{"formula": "amorphous InGaZnO4 (cooled at 3 K/ps)", "case": "Zn atom (neighbours O at 1.89, 1.98 and 2.00 Å; nearest metal Ga at 2.78 Å; 2.04 Å from the defect) at an O vacancy (charge +1; the missing O was bonded to 1 Ga and 2 Zn; nearest metals Ga at 1.5 Å, Zn at 2.0 Å, Zn at 2.0 Å, Ga at 2.9 Å and Ga at 3.0 Å)", "xc": "DFT-r2SCAN", "remark": "a learned potential made the glass; this form is never the stable one in HSE06", "site-projected s spin magnetisation (PAW sphere) [electrons]": 0.018, "p-orbital spin population in the atom's PAW sphere [electrons]": 0.028, "d-projected spin population within the atomic PAW sphere [electrons]": 0.016}